compound	space group	theory	transverse elastic wave velocity in the polycrystal [km/s]	Debye temperature derived from elastic moduli [K]
La2YRu3Si6	C2/m	GGA-PBEsol	2.539	322.6
K2Fr4I5Br	#12	GGA-PBEsol	1.033	92.28
Ca3SrCl4Br4	#8	SevenNet-l3i5 (machine-learned potential)	1.762	187.0
Ga5In2P7	#119	GGA-PBEsol	3.210	381.8
PbGe3	C2/m	GGA-PBEsol	1.991	220.2
Ga2BP3	#119	GGA-PBEsol	4.147	532.4
SnAu4Sc4Ge3	#215	PET-OMat-S (machine-learned potential)	2.061	248.1
Li3TaSe3S	Cm	GGA-PBEsol	1.448	168.9